{"formula": "MgSe", "sg": "P42/mnm", "case": "P substituting for Se, 1 in 16", "xc": "HISS", "remark": "doubtful", "calculated largest eigenvalue gap in the neighborhood of the Fermi level [eV]": 2.034, "measured": "undoped MgSe (zinc blende, F-43m): band gap = 4.05 eV (300 K)"}